DFT results

- hydroxylated wurtzite ZnO(0001), with 5.6 bridging OH per nm², surface Zn atom (bonded to 3 O, and to N of the adsorbate; 1.3 Å below the adsorbate-free surface's top heavy atom) beside intact adsorbed trisilylamine, coverage 0.92 per nm²: HSE06 ΔSCF on r2SCAN+rVV10 geometries (remark: its lab check passed, but had no case like this; the slab has an unscreened polarization field; the slab's own field lowers the top's lines by roughly 0.2 eV against the substrate's; at best metastable, as a reacted form is lower; a bond of the surface opens) core-level Zn 2p3/2 binding-energy shift (relative to the substrate's own line) 0.46 eV
- bare Co(0001) slab, Zn atom (bonded to 3 Co of the surface) of the adsorbed product of the step ZnEt* → Zn* + Et* (earlier: ZnEt2 dissociates at its bond to Et), coverage 1.19 × 10¹⁴ cm⁻²: RPBE ΔSCF on r2SCAN+rVV10 geometries (remark: not checked against measurements; the product may have lower forms) core-level Zn 2p3/2 binding-energy shift (relative to Zn bonded to 2 C in gaseous ZnEt2, after adding the adsorbate-free surface's work function) -2.21 eV
- InGaZnO4 (amorphous, 6.9 surface OH per nm²), surface Zn atom (bonded to 4 O; 2.6 Å below the adsorbate-free surface's top heavy atom) beside intact adsorbed (3-dimethylaminopropyl)dimethylindium, coverage 0.86 × 10¹⁴ cm⁻²: r2SCAN ΔSCF on r2SCAN+rVV10 geometries (remark: its lab check passed, but had no case like this; one small patch, and a learned potential made the glass; the surface is metastable, as it has a lower form; partly dissociated, with a bond stretched by over 18%; a bond of the surface opens) core-level Zn 2p3/2 binding-energy shift (relative to the substrate's own line) -0.07 eV, initial-state part of the Zn 2p3/2 shift (relative to the substrate's own line) -0.18 eV, final-state (screening) part of the Zn 2p3/2 shift (relative to the substrate's own line) 0.11 eV